Computed values

- BaBiCuTe3 (space group P21/m): r²SCAN+SOC spin splitting ΔEVB 0.00 meV, linear-in-k valence-band spin-splitting parameter 0.00 eV Å, spin-splitting energy ΔE (CB) 0.00 meV, conduction-band spin-splitting constant α 0.00 eV Å
- Fr5AuO2Te (space group P4/mmm): r²SCAN+SOC spin splitting ΔEVB 0.00 meV, linear-in-k valence-band spin-splitting parameter 0.00 eV Å, spin-splitting energy ΔE (CB) 0.00 meV, conduction-band spin-splitting constant α 0.00 eV Å
- Pb6MoO6(BO3)2 (space group Cmcm): r²SCAN+SOC spin splitting ΔEVB 0.00 meV, linear-in-k valence-band spin-splitting parameter 0.00 eV Å, spin-splitting energy ΔE (CB) 0.00 meV, conduction-band spin-splitting constant α 0.00 eV Å
- Ba2ZnF6 (space group P21/c): r²SCAN+SOC spin splitting ΔEVB 0.00 meV, linear-in-k valence-band spin-splitting parameter 0.00 eV Å, spin-splitting energy ΔE (CB) 0.00 meV, conduction-band spin-splitting constant α 0.00 eV Å
- Cs2KLuCl6 (space group Fm-3m): r²SCAN+SOC spin splitting ΔEVB 0.00 meV, linear-in-k valence-band spin-splitting parameter 0.00 eV Å, spin-splitting energy ΔE (CB) 0.00 meV, conduction-band spin-splitting constant α 0.00 eV Å
- PaOSBr (space group R3m): r²SCAN+SOC spin splitting ΔEVB 0.00 meV, spin-splitting energy ΔE (CB) 200 meV
- Cs2RbLaF6 (space group P21/c): r²SCAN+SOC spin splitting ΔEVB 0.00 meV, linear-in-k valence-band spin-splitting parameter 0.00 eV Å, spin-splitting energy ΔE (CB) 0.00 meV, conduction-band spin-splitting constant α 0.00 eV Å
- BaRhF5 (space group P212121): r²SCAN+SOC spin splitting ΔEVB 68 meV, spin-splitting energy ΔE (CB) 0.00 meV
- Bi2ZnO6 (space group P-31m): r²SCAN+SOC spin splitting ΔEVB 0.00 meV, linear-in-k valence-band spin-splitting parameter 0.00 eV Å, spin-splitting energy ΔE (CB) 0.00 meV, conduction-band spin-splitting constant α 0.00 eV Å
- C7H4BClF3KO (space group P21/c): r²SCAN+SOC spin splitting ΔEVB 0.00 meV, linear-in-k valence-band spin-splitting parameter 0.00 eV Å, spin-splitting energy ΔE (CB) 0.00 meV, conduction-band spin-splitting constant α 0.00 eV Å
- PoO(SeO3) (space group Ima2): r²SCAN+SOC spin splitting ΔEVB 43 meV, spin-splitting energy ΔE (CB) 330 meV
- C14H16N2O6Zn (space group P21/c): r²SCAN+SOC spin splitting ΔEVB 0.00 meV, linear-in-k valence-band spin-splitting parameter 0.00 eV Å, spin-splitting energy ΔE (CB) 0.00 meV, conduction-band spin-splitting constant α 0.00 eV Å
- Cs2Al2O(AsO4)2 (space group P-1): r²SCAN+SOC spin splitting ΔEVB 0.00 meV, linear-in-k valence-band spin-splitting parameter 0.00 eV Å, spin-splitting energy ΔE (CB) 0.00 meV, conduction-band spin-splitting constant α 0.00 eV Å
- C15H9BF2O3 (space group P-1): r²SCAN+SOC spin splitting ΔEVB 0.00 meV, linear-in-k valence-band spin-splitting parameter 0.00 eV Å, spin-splitting energy ΔE (CB) 0.00 meV, conduction-band spin-splitting constant α 0.00 eV Å
- Rb2CeBr4Cl2 (space group C2/m): r²SCAN+SOC spin splitting ΔEVB 0.00 meV, linear-in-k valence-band spin-splitting parameter 0.00 eV Å, spin-splitting energy ΔE (CB) 0.00 meV, conduction-band spin-splitting constant α 0.00 eV Å
- CsLiSnAs2 (space group C2/m): r²SCAN+SOC spin splitting ΔEVB 0.00 meV, linear-in-k valence-band spin-splitting parameter 0.00 eV Å, spin-splitting energy ΔE (CB) 0.00 meV, conduction-band spin-splitting constant α 0.00 eV Å
- CaAg2HfF8 (space group Pmmm): r²SCAN+SOC spin splitting ΔEVB 0.00 meV, linear-in-k valence-band spin-splitting parameter 0.00 eV Å, spin-splitting energy ΔE (CB) 0.00 meV, conduction-band spin-splitting constant α 0.00 eV Å
- As2P (space group P1): r²SCAN+SOC spin splitting ΔEVB 18 meV, linear-in-k valence-band spin-splitting parameter 0.63 eV Å, spin-splitting energy ΔE (CB) 4 meV
- I-copper(I) tetrathiomolybdate (space group I-42m): r²SCAN+SOC spin splitting ΔEVB 0.00 meV, linear-in-k valence-band spin-splitting parameter 0.05 eV Å, spin-splitting energy ΔE (CB) 0.00 meV, conduction-band spin-splitting constant α 0.11 eV Å
- Ca4NF5 (space group Immm): r²SCAN+SOC spin splitting ΔEVB 0.00 meV, linear-in-k valence-band spin-splitting parameter 0.00 eV Å, spin-splitting energy ΔE (CB) 0.00 meV, conduction-band spin-splitting constant α 0.00 eV Å
- RbSb(SO4)F2 (space group Pna21): r²SCAN+SOC spin splitting ΔEVB 0.00 meV, spin-splitting energy ΔE (CB) 120 meV
- C2H6BiN9OS (space group P-1): r²SCAN+SOC spin splitting ΔEVB 0.00 meV, linear-in-k valence-band spin-splitting parameter 0.00 eV Å, spin-splitting energy ΔE (CB) 0.00 meV, conduction-band spin-splitting constant α 0.00 eV Å
- C12H14Cl2N6O4 (space group P-1): r²SCAN+SOC spin splitting ΔEVB 0.00 meV, linear-in-k valence-band spin-splitting parameter 0.00 eV Å, spin-splitting energy ΔE (CB) 0.00 meV, conduction-band spin-splitting constant α 0.00 eV Å
- C20H20N4 (space group P-1): r²SCAN+SOC spin splitting ΔEVB 0.00 meV, linear-in-k valence-band spin-splitting parameter 0.00 eV Å, spin-splitting energy ΔE (CB) 0.00 meV, conduction-band spin-splitting constant α 0.00 eV Å
- Rb4OI2 (space group I4/mmm): r²SCAN+SOC spin splitting ΔEVB 0.00 meV, linear-in-k valence-band spin-splitting parameter 0.00 eV Å, spin-splitting energy ΔE (CB) 0.00 meV, conduction-band spin-splitting constant α 0.00 eV Å
- Ga7BN8 (space group Cm): r²SCAN+SOC spin splitting ΔEVB 0.00 meV, spin-splitting energy ΔE (CB) 0.00 meV
- PbHgTc2O8 (space group R-3m): r²SCAN+SOC spin splitting ΔEVB 0.00 meV, linear-in-k valence-band spin-splitting parameter 0.00 eV Å, spin-splitting energy ΔE (CB) 0.00 meV, conduction-band spin-splitting constant α 0.00 eV Å
- CsKTl2Te2 (space group P-3m1): r²SCAN+SOC spin splitting ΔEVB 0.00 meV, linear-in-k valence-band spin-splitting parameter 0.00 eV Å, spin-splitting energy ΔE (CB) 0.00 meV, conduction-band spin-splitting constant α 0.00 eV Å
- NaVF6 (space group C2/m): r²SCAN+SOC spin splitting ΔEVB 0.00 meV, linear-in-k valence-band spin-splitting parameter 0.00 eV Å, spin-splitting energy ΔE (CB) 0.00 meV, conduction-band spin-splitting constant α 0.00 eV Å
- RbLi2BiI6 (space group R-3): r²SCAN+SOC spin splitting ΔEVB 0.00 meV, linear-in-k valence-band spin-splitting parameter 0.00 eV Å, conduction-band split-off energy 1.47 eV, spin-splitting energy ΔE (CB) 0.00 meV, conduction-band spin-splitting constant α 0.00 eV Å
- N-diniobium pentoxide: r²SCAN+SOC spin splitting ΔEVB 0.00 meV, linear-in-k valence-band spin-splitting parameter 0.00 eV Å, spin-splitting energy ΔE (CB) 0.00 meV, conduction-band spin-splitting constant α 0.00 eV Å
- Pb2As2O7 (space group C2/m): r²SCAN+SOC spin splitting ΔEVB 0.00 meV, linear-in-k valence-band spin-splitting parameter 0.00 eV Å, spin-splitting energy ΔE (CB) 0.00 meV, conduction-band spin-splitting constant α 0.00 eV Å